First-principles data

wurtzite ZnO(10-10) fluorinated to 11.9 F/nm², surface Zn atom (bonded to 3 F and O, and to O of the adsorbate; 1.3 Å below the adsorbate-free surface's top heavy atom) beside reacted hexafluoroacetylacetone (enol) (split into C5HF6O2 (on Zn) and H (on O)), surface coverage 0.75 nm⁻²
functional: PBEsol ΔSCF on r2SCAN+rVV10 geometries
remark: its lab check passed, but had no case like this; the surface is metastable, as it has a lower form; its calibration, in a metal, may not carry over; other products may be lower
EB(Zn 2p3/2) (adsorbate-free surface E_vac = 0, calibrated to one experimental line): 1028.03 eV